Computed values

SevenNet-0 (machine-learned potential) gives hexagonal V₄SnC₂Se [P6̄m2] an atomic volume of 12.8 Å³ per atom.